DFT results

| Crystal | Case | Theory | Remark | Shortest bond from adsorbate F to surface Ti [Å] |
|---|---|---|---|---|
| TiF4 on clean C54-TiSi2(001) | coverage 0.64 per nm², intact | optB88-vdW | the thin slab distorts; the surface is metastable, as it has a lower form | 1.97 |